monoclinic zirconium dioxide [P2₁/c], Cl-Nb pair (Cl_{O}–Nb_{Zr}), charge -1, spin 1/2, on the O site with 3 Zr at a mean 2.09 Å, about C1 symmetry, nucleus: Zr with 7 O at 2.11 to 2.31 Å, 3.02 Å from the atom with the most spin
functional: DD-PBE0 on HSE06 geometries
remark: hardly checked against measurements for such a metal; the isotropic part is numerically unsure by about 3 MHz; the isotropic part lacks core polarization
a_iso(⁹¹Zr): -7.18 MHz